Simulation summary

r2SCAN molecular dynamics gives a struck Al lattice atom in aluminum antimonide [F-43m, cubic] (bonded to 4 Sb, 144-atom cell at 0 K, kicked along [-1 1 0.2], 43° from pointing at a bonded neighbour, on a line that passes 0.6 Å from the Al atom 4.3 Å ahead, one trajectory after a recoil of 9.95 eV) a kinetic energy of the struck atom (at 408.7 fs) of 0.15 eV and a kinetic energy of the struck atom (at 608.36 fs) of 0.34 eV.
r2SCAN molecular dynamics predicts that a struck Te lattice atom in antimony telluride (tetradymite structure, bonded to 6 Sb, 140-atom cell at 0 K, at r2SCAN+rVV10's lattice, kicked along [-0.35 1 -0.65 0.03], 36° from pointing at a bonded neighbour, on a line that passes 0.9 Å from the Te atom 4.2 Å ahead, one trajectory after a recoil of 10.9 eV) has a kinetic energy of the struck atom (at 7.97 fs) of 10.68 eV, a kinetic energy of the struck atom (at 10.77 fs) of 10.49 eV, a kinetic energy of the struck atom (at 16.46 fs) of 9.89 eV, a kinetic energy of the struck atom (at 25.39 fs) of 8.36 eV, a kinetic energy of the struck atom (at 35.35 fs) of 6.09 eV and a kinetic energy of the struck atom (at 51.97 fs) of 3.26 eV.
r2SCAN molecular dynamics predicts that a struck Sb lattice atom in gallium antimonide [F-43m, cubic] (bonded to 4 Ga, 144-atom cell at 0 K, kicked along [0.32 -0.48 1], 26° from pointing at a bonded neighbour, on a line that passes 1.2 Å from the Ga atom 2.4 Å ahead, one trajectory after a recoil of 11.9 eV) has a kinetic energy of the struck atom (at 861.16 fs) of 0.15 eV and a kinetic energy of the struck atom (at 1288.66 fs) of 0.15 eV.
r2SCAN molecular dynamics gives a struck In lattice atom in indium phosphide [F-43m, cubic] (bonded to 4 P, 144-atom cell at 0 K, kicked along [0.34 0.92 -1], 49° from pointing at a bonded neighbour, on a line that passes 1.0 Å from the In atom 4.0 Å ahead, one trajectory after a recoil of 14.3 eV) a kinetic energy of the struck atom (at 76.85 fs) of 3.11 eV, a kinetic energy of the struck atom (at 113.93 fs) of 1.47 eV, a kinetic energy of the struck atom (at 169.98 fs) of 0.51 eV, a kinetic energy of the struck atom (at 248.25 fs) of 0.20 eV, a kinetic energy of the struck atom (at 374.22 fs) of 0.20 eV and a kinetic energy of the struck atom (at 560.76 fs) of 0.10 eV.
r2SCAN molecular dynamics predicts that a struck C lattice atom in silicon carbide [P6_3mc, hexagonal] (4H polytype, on one of the polytype's inequivalent sites, bonded to 4 Si, 192-atom cell at 0 K, kicked along [0.45 0.55 -1 0.12], 26° from pointing at a bonded neighbour, on a line that passes 0.8 Å from the C atom 3.0 Å ahead, one trajectory after a recoil of 51.4 eV) has a kinetic energy of the struck atom (at 2.35 fs) of 42.67 eV, a kinetic energy of the struck atom (at 3.16 fs) of 34.62 eV, a kinetic energy of the struck atom (at 4.93 fs) of 24.55 eV, a kinetic energy of the struck atom (at 7.04 fs) of 28.97 eV, a kinetic energy of the struck atom (at 10.71 fs) of 22.22 eV and a kinetic energy of the struck atom (at 15.98 fs) of 7.99 eV.